First-principles data

Bi2SO6 [C2/c], (001) surface, 15.6 Å film by r²SCAN -> E_surf 0.44 J/m^2
Ga2Se5 [I4/m, no. 87] by PET-MAD-S 1.6 (machine-learned potential) -> ΔE_f -0.46 eV atom⁻¹
PdMoP2 [P6_3/mmc, no. 194] by r2SCAN+rVV10 -> N(E) within ~0.4 eV of E_F 0.311 states/eV per atom
MgScNi [Cmcm, no. 63], (001) slab, 3.8 Å film by r²SCAN -> E_vac − E_F 3.54 eV
Ta3WO6 [R3], Mo substituting for Ta (site 3 of 3), 1 in 12 by mBEEF (remark: doubtful: it includes the strain energy of another functional's geometry) -> substitutional energy -0.38 eV
SiTe [P-3m1], sheet, 1 layer by HSE -> theoretical band-gap energy 0.00 eV [experiment: bulk SiTe (amorphous): optical gap = 1.24 eV (mobility edge to mobility edge transition, pump-probe reflectivity)]
SrAgBi [P6_3mc, no. 186], (11-20) slab, 4.9 Å film by HISS -> theoretical band-gap energy 0.70 eV
RuNiAl12 [Amm2, no. 38], neutral aluminum vacancy (next to 9 Al and 2 Ni), 28-atom cell by GGA-PBEsol -> N(E) within ~0.4 eV of E_F 0.334 states/eV per atom
Zr2TiAl3 [P6_3/mmc, no. 194], (10-10) slab, 9.3 Å film by r²SCAN -> average nearest-neighbor distance ⟨d_NN⟩ 2.786 angstrom, height difference between the highest and lowest nuclei in the film 8.155 angstrom, shortest interatomic contact 2.584 angstrom
Ni [R-3m, no. 166], (0001) slab, 12.0 Å film by GGA-PBEsol -> magnetic moment 0.66 μB per atom
Y8Sn5Bi [I-4, no. 82], neutral tin vacancy (site 2 of 2), 28-atom cell, from the pure elements by PET-OMAD-S (machine-learned potential) -> defect formation enthalpy ΔH_f 3.02 eV
Ni3AuSb8 [R-3, no. 148], (0001) slab, 3.6 Å film by BEEF-vdW (remark: doubtful: it includes the strain energy of another functional's geometry) -> E_surf 0.41 J/m^2
Ga4AlSb5 [Cm] by GGA-PBEsol -> cell length a 7.507 angstrom, unit-cell edge length b 4.334 angstrom, length of lattice vector c 17.82 angstrom
BaSrBi2NiTe2O12 [R3, no. 146] by HSE -> largest on-site spin moment 1.756 Bohr magnetons, ΔH_mix relative to Ba2Bi2NiTe2O12 (R-3) and Sr2Bi2NiTe2O12 (R-3) 3.617 meV atom⁻¹
Y2CoAl [P4/mmm, no. 123], (110) slab, 4.8 Å film by r²SCAN -> E_surf 1.29 J/m^2
Au13Cu2 [P-1, no. 2], (100) slab, 9.9 Å film by MACE-MPA-0 (machine-learned potential) -> E_surf 0.84 J/m^2